Calculated properties

clean NiO(100), top Ni atom (originally bonded to 5 O) carrying 2 Cl and 1 py (the surface has 2 H on its O atoms; py = pyridine), 1.38 nm² cell
functional: r²SCAN+rVV10
Bader charge q of the nickel atom: 1.17 e
net Bader charge of all ligands: -1.22 e
outward relaxation of the Ni atom: 1.31 Å
d_min(Ni–surface): 2.04 Å
number of surface bonds retained by the Ni atom: 2